ZrO2 with the monoclinic P21/c structure, Sm acceptors on 12.5% of the cation sublattice, O-site vacancies (3.12%) providing charge compensation (unstressed, disorder represented by a single Zr28Sm4O62 quasirandom cell) was studied in r2SCAN+rVV10, where its mean atomic charge of Sm from Bader analysis equals 2.20 e, its mean atomic charge of Zr from Bader analysis equals 2.67 e and its mean atomic charge of O from Bader analysis equals -1.35 e.